Simulation summary

Compound, Symmetry, Case, Method, Remark, Result
α-Al₂O₃, -, "chromium-for-aluminum substitution (Cr_Al), charge +1, spin 1, about C1 symmetry, nucleus: O with 1 Cr at 1.85 Å and 3 Al at 1.89 to 2.03 Å, 1.85 Å from the atom with the most spin", HSE06, -, l = 1 component of the spin population in the atom's PAW sphere -0.006 electrons
IrCl(CO)3 adsorbed on Ir(111) precovered with 21.3 B per nm², -, 1.03 nm² cell, rev-vdW-DF2, the surface itself rearranges; an adsorbed state may be short-lived; the search may have missed a lower arrangement of the layer, Bader charge on the adsorbate (net) -1.37 e; ΔΦ_ads -0.08 eV; highest adsorbate normal-mode frequency (harmonic approximation) 2080 cm⁻¹
InP, F4̄3m, "V_P at the In core of the 30° Shockley partial dislocation, Burgers vector 1/6⟨112⟩, line along ⟨110⟩, glide plane (111), core structure: glide set, with its core atoms paired along the line, one defect per 16.7 Å of line", HSE06 on r²SCAN geometries, "not checked against measurements; includes the potential of a charged line, which depends on the cell", Fermi level above the bulk VBM at which the defect at the core changes between charge states +1 and -1 1.06 eV
amorphous gallium zinc oxide with an atomic Ga:Zn ratio of 1:5, -, "O atom (bonded to 1 Ga and 3 Zn; 3.41 Å from the defect) at an O vacancy (charge 0; the missing O was bonded to 2 Ga and 1 Zn; nearest metals Ga at 1.6 Å, Ga at 1.8 Å, Zn at 2.5 Å, Zn at 3.0 Å and Zn at 3.4 Å)", r2SCAN, such values missed their lab check; a learned potential made the glass, ¹⁷O NMR quadrupolar coupling parameter C_Q 2.82 MHz; electric-field-gradient (EFG) asymmetry η 0.76
α-cristobalite SiO2(101) with 4.9 single silanols per nm², -, "band of the Zr-O stretch of OH bonded to Hf and Zr (mixed with the Hf-O stretch of O bonded to Hf and Zr; one mode per cell) at the reacting site after the step Zr-O-H* + Hf(NMe2)4 → Zr-O-Hf(NMe2)3* + HNMe2 (earlier: ZrCl4 binds at O-H and loses Cl as HCl, then H2O replaces the grafted group's Cl with OH, releasing HCl (three times)), 1.6 nm² cell", rev-vdW-DF2, "not checked against measurements; the product may have lower forms; less sure, as it couples to atoms that were held", surface-normal component of the infrared intensity per cell 60 km/mol
Si(100)-(2×1):Cl with Cl–Si–Si–Cl dimers, -, "C atom (in C13H17HfO; bonded to H, 2 C and Hf; one of 8 alike) of reacted Hf(MeCp)2Me(OMe) (split into C13H17ClHfO (with Cl from the slab, with no bond to the surface) and CH3 (on Si)), adsorbate coverage of 0.42 per nm²", r²SCAN ΔSCF on r²SCAN+rVV10 geometries, not checked against measurements; other products may be lower, "core-level C 1s binding-energy shift (relative to C bonded to H, 2 C and Hf in gaseous Hf(MeCp)2Me(OMe), a mean over 8 such atoms) -0.45 eV; initial-state part of the C 1s shift (relative to C bonded to H, 2 C and Hf in gaseous Hf(MeCp)2Me(OMe), a mean over 8 such atoms) 0.51 eV; final-state (screening) part of the C 1s shift (relative to C bonded to H, 2 C and Hf in gaseous Hf(MeCp)2Me(OMe), a mean over 8 such atoms) -0.96 eV"
Si vacancy–H complex near the Si₂N₂O/Si(001) interface, -, 3.5 Å from interface 1 on the Si side, HSE06, one site in one model; a broken-symmetry spin state; this method missed its lab check, "Fermi contact coupling of 29Si at the atom carrying the most spin, charge state 0 -236.7 MHz"
the aqueous oxidation of the Ge-Ge bond of Ge(OGeH3)2(GeH3)-GeH3 (a cluster model of germanium under its native oxide) by HO2⁻, -, "3 further explicit waters, etchant at 1 mol/L, multistep oxidation", LC-ωPBE-D3(BJ)/SMD//B3LYP-D4, this method missed its lab check; the vibrations don't confirm a saddle, "ΔG‡(TS1) vs. separated reactants (Ge–O formation, 25 °C) 34.8 kJ mol⁻¹"
a-In–Ga–Zn–O with cation ratio In:Ga:Zn = 1:1:4, -, "Zn atom (bonded to 4 O; 3.99 Å from the defect) at an O vacancy (charge 0; the missing O was bonded to 3 Zn; nearest metals Zn at 1.6 Å, Zn at 1.7 Å, Zn at 2.1 Å, Zn at 3.0 Å and Zn at 3.0 Å)", LAK on r²SCAN geometries, such values missed their lab check; a learned potential made the glass, ⁶⁷Zn C_Q -19.3 MHz
a free-standing (0001) film of 6 cation layers cut from wurtzite (P63mc) GaN, -, "2×2 cell, with 4 × (OH⁻ added on the positive face and H⁺ added on the negative face) per 35 Å² cell", PBEsol on r²SCAN+rVV10 geometries, "not checked against measurements; the relaxation didn't fully converge; unsure, as the film's gap is nearly or fully closed in r2SCAN+rVV10; sensitive to the arrangement of H", ΔE_vac (P+ surface minus P− surface) 2.23 eV
gas-phase abstraction Co(EtCp)2 + CH3 → Co(cyclo[C(CH2CH2)CHCHCHCH])(EtCp) + CH4, -, -, ωB97X-D3(BJ), "a species has a lower, rearranged form", ΔS of reaction at 1 bar and 298 K 3.8 J/(mol K); ΔZPE_rxn -0.4 kJ mol⁻¹
2H-MoS₂, P6₃/mmc, "complex of a hydrogen interstitial defect and a tantalum-for-molybdenum substitution (Hᵢ–Ta_Mo), 2H polytype, at the measured lattice, charge 0, atom: Mo with 1 H at 1.83 Å and 6 S at 2.39 to 2.44 Å, 1.8 Å from the defect", r2SCAN, -, Mo Bader charge q (ground state) 1.31 e; Δq_Bader(Mo) relative to the pristine bulk 0.07 e
Tb-doped antipolar orthorhombic Pbca Hf₀.₅Zr₀.₅O₂ with 18.8% Tb on the cation sites and 4.69% charge-compensating O vacancies on the O sites, -, "fully relaxed Hf₁₃Zr₁₃Tb₆O₆₁ supercell, one special quasi-random structure", r²SCAN+rVV10, not checked against measurements; the polar phase is strongly distorted; a more distorted form of the stress-free polar phase is lower; the antipolar phase is strongly distorted; a more distorted form of the stress-free antipolar phase is lower, energy relative to the polar orthorhombic Pca2_1 phase -18.2 meV per formula unit
Ge(100)-(2×1):H with one H per dimer atom, -, "etch step (*Ge)2(*GeH)Ge• + F2(g) → (*Ge)2(*GeH)GeF + F(g) (the dangling bond taking F from F2), supercell cross-section 1.28 nm²", RPBE//r²SCAN+rVV10, not checked against measurements; other bonds change too, energy of the separated products relative to the separated reactants -2.72 eV; reaction energy from separated reactants to adsorbed products -5.78 eV; desorption energy of the gas-phase product 3.06 eV
"(Na, Nb) co-substituted perovskite BaTiO₃ (1 Na on Ba sites and 1 Nb on Ti sites per 8 formula units)", -, "single stress-free SQS cell, R3m", r²SCAN+rVV10, not checked against measurements, oxygen character of the valence-band-edge states 0.99; fractional contribution of titanium to the conduction band edge 0.69; fractional contribution of niobium to the conduction band edge 0.21; fractional contribution of oxygen to the conduction band edge 0.09
"aqueous conversion of [Ce(C6H12NO4)(H2O)4]²⁺ (dodecahedral, doublet, ligand bound by 2 alcohol OH, 1 amine N and 1 carboxyl O, protonated at coordinated alcohol O ×2) to [Ce(C6H12NO4)(H2O)5]²⁺ (capped square antiprismatic, doublet, ligand bound by 2 alcohol OH, 1 amine N and 1 carboxyl O, protonated at coordinated alcohol O ×2)", -, "balanced by liquid water; ligand, in any protonation state: bicinate", ωB97M-V/SMD//B3LYP-D4 with 12 explicit outer waters and a learned potential's vibrations, not checked against measurements; unsure by about 10 kJ/mol, standard Gibbs free energy change at 25 °C 4.0 kJ mol⁻¹
MgAl2O4 spinel, Fd-3m, Cd on Mg's site, r2SCAN, -, "shortest Cd–O bond length, q = +1 2.05 Å; displacement of Cd from the lattice site in charge state +1 0.05 Å"
a-In–Ga–Zn–O with cation ratio In:Ga:Zn = 3:2:1, -, "Ga atom (bonded to 4 O; 3.19 Å from the defect) at an O vacancy holding one H (charge -1; as H on metal; the missing O was bonded to 2 In, 1 Ga and 1 Zn; nearest metals Ga at 1.9 Å, Zn at 2.1 Å, In at 2.2 Å, In at 2.4 Å and In at 3.6 Å)", LAK on r²SCAN geometries, "such values missed their lab check; a learned potential made the glass; it may ionize in a larger cell; metals trap two of the electrons, and in HSE06 such forms are almost never as stable as charge +1; the sign means little, as η is near 1", ⁷¹Ga quadrupole coupling C_Q (eQV_zz/h) 5.8 MHz
HfSiO4, I41/amd, "B on Si's site next to a vacancy of O, charge +1, Cs symmetry, atom: the defect's B, with 3 O as neighbours", r2SCAN, -, on-site force constant along the stiffest axis (all other atoms fixed) 48.2 eV/Å²; on-site force constant along the intermediate principal axis (all other atoms fixed) 38.9 eV/Å²; lowest eigenvalue of the single-atom Hessian (all other atoms frozen) 17.2 eV/Å²
amorphous indium zinc oxide with an atomic In:Zn ratio of 1:1, -, "O atom (bonded to 2 In and 2 Zn; 3.27 Å from the defect) (the higher in coupling of 2 such) at an O vacancy with one H 4.2 Å away (charge +1; as H on metal; the missing O was bonded to 3 In and 1 Zn; the metals nearest to the vacant site are In at 2.0 Å, In at 2.3 Å, In at 2.5 Å, Zn at 2.6 Å and Zn at 2.6 Å)", LAK on r²SCAN geometries, such values missed their lab check; a learned potential made the glass, ¹⁷O NMR quadrupolar coupling parameter C_Q 2.48 MHz
gas-phase dissociation GaH2(hmds)⁺ → GaH(hmds) + H⁺, -, hmds: bis(trimethylsilyl)amido, ωB97M-V//ωB97X-D3(BJ), not checked against measurements, energy of dissociation at 0 K 8.85 eV
A-La₂O₃, -, "chromium-for-lanthanum substitution (Cr_La), charge +1, spin 1, about C3v symmetry, nucleus: La with 7 O at 2.36 to 2.67 Å, 3.98 Å from the atom with the most spin, mean of 6 alike", r²SCAN on HSE06 geometries, -, integrated spin magnetization in the atom's Voronoi volume 0.001 electrons
bare RuAl(110), -, "C atom (bonded to 2 H and 2 C; one of 2 alike) of intact adsorbed BuSH, coverage 1.00 per nm²", PBEsol ΔSCF on r²SCAN+rVV10 geometries, "not checked against measurements; at best metastable, as a reacted form is lower; the hole is probably overscreened in this small cell; a charge-transfer final state, so the main line may lie higher", "core-level C 1s binding-energy shift (relative to C bonded to 2 H and 2 C in gaseous BuSH, the higher in binding energy of 2 such, after adding the adsorbate-free surface's work function) -0.54 eV"
vitreous WO₃, -, "one H2 molecule, saddle-point configuration at one amorphous cell's bottleneck, nearest atom 3.17 Å from the bottleneck center in the gas-free matrix, minimum penetrant–matrix distance H–O 3.09 Å", r²SCAN+rVV10, "a learned potential made the glass; its cells are open ones, with large voids; a lower path may be missing; the top is approximate, as no saddle converged", "guest harm. vib. freq. (highest, glass fixed) 4390 cm⁻¹; harmonic vibrational frequency of the guest's 2nd highest mode with the glass atoms frozen 120 cm⁻¹"